Computed values

HSE06 hybrid DFT predicts that an Al_{Hf}-N_{O} pair in m-hafnium oxide (charge +1, spin 1/2, on the O site with 3 Hf at a mean 2.08 Å, about C1 symmetry, nucleus: Hf with 6 O at 2.06 to 2.24 Å and 1 N at 2.14 Å, 2.14 Å from the atom with the most spin) (remark: this charge is never the stable one; the isotropic part lacks core polarization) has a principal component of A(¹⁷⁷Hf) with the smallest absolute value of -12.1 MHz, a ¹⁷⁷Hf principal hyperfine coupling constant (middle by magnitude) of -12.6 MHz and a ¹⁷⁷Hf HFC principal value Aii (greatest in magnitude) of -14.4 MHz.